First-principles data

| formula | system | theory | remark | A_iso(³¹P) [MHz] | b(³¹P) (A∥ = a + 2b) [MHz] |
|---|---|---|---|---|---|
| GaP | oxygen-vacancy pair (O_P–V_Ga), charge -1, spin 1/2, about C1 symmetry, nucleus: P with 4 Ga at 2.36 to 2.41 Å, 3.97 Å from the atom with the most spin | DD-PBE0 on HSE06 geometries | the isotropic part lacks core polarization | 32.2 | 16.0 |